Computed values

| Compound | Space group | Functional | Maximum ρλ over the transport axes [×10⁻¹⁶ Ω m²] |
|---|---|---|---|
| Sn2GaMg6 | Immm, no. 71 | r2SCAN meta-GGA | 28.7 |
| ZrTiN | Pmmn | r2SCAN meta-GGA | 19.9 |
| LaNiN3 | Cmmm | r2SCAN meta-GGA | 205 |
| AlNi2Zr2 | P4/mbm, no. 127 | r2SCAN meta-GGA | 25.6 |